We ran MACE-MPA-0 (machine-learned potential) on Pb₂MgS₂Se (space group Imm2) (+1.5% biaxial strain in the (100) plane) and found that its E(ε) − E(0) is 3.391 meV atom⁻¹ and its average of the two in-plane principal stresses (tension taken as positive) is 1.404 GPa.
We ran GGA-PBEsol on tetragonal SnF₂ (+2% biaxial strain in the (001) plane, other dimensions held) (remark: without LO-TO splitting) and found that its top zone-centre optical mode is 414 1/cm.
When Mo₂NbTi (space group Imm2) (+2.4% biaxial strain in the (001) plane) is calculated with GGA-PBEsol, the cell length a is 3.232 Å, the b lattice parameter is 4.529 Å, the cell length c is 8.849 Å, the volumetric mass density is 8.531 g/cc, the average nearest-neighbor distance is 2.691 Å and the minimum distance from Ti to its nearest neighbors is 2.754 Å.
When wurtzite SiGe (space group P6₃mc) is calculated with r²SCAN, the V/N is 21.4 Å^3/atom.
When ReMoS₂Se₂ (space group P6̄m2) is calculated with PBE+D3(BJ), the V/N is 18.7 Å^3/atom.
We ran MACE-MPA-0+D3(BJ) (machine-learned potential) on NaNbSe3 (space group R3c) and found that its wavenumber of the lowest-lying optical phonon at the Brillouin zone centre (negative if imaginary) is 28.52 1/cm.
When Zr₂CN (space group R3̄m) (-0.75% uniaxial strain along [11-20]) is calculated with GGA-PBEsol, the calculated electronic band gap is 0.00 eV.
We ran LDA+U on AlFeBi₂O₆ (space group R3̄) (+2% biaxial strain in the (0001) plane) and found that its electron effective mass m* is 0.81 m0.